Compound & Space group & Functional & Result \\
\hline
Ca$_4$GaSi$_3$ & Pmm2 & r²SCAN & ρ$_{calc}$ 2.68 g cm⁻³; signed distance to the hull of all other phases (positive above) -2 meV per atom; atomisation energy per atom 3.76 eV per atom; density of states at the Fermi energy 0.22 per eV per atom \\
Ta$_2$Se & P4/nmm & rev-vdW-DF2 & ρ$_{calc}$ 12.92 g cm⁻³; signed distance to the hull of all other phases (positive above) -10 meV per atom; density of states at the Fermi energy 0.65 per eV per atom \\